Simulation summary

| formula | space group | method | mean Bader effective charge QB of K [e] | mean Bader effective charge QB of Th [e] | mean Bader effective charge QB of Pu [e] | mean Bader effective charge QB of S [e] |
|---|---|---|---|---|---|---|
| potassium thorium plutonium sulfide K4ThPu3S8 | R-3m, no. 166 | r2SCAN+rVV10 | 0.80 | 2.33 | 1.73 | -1.34 |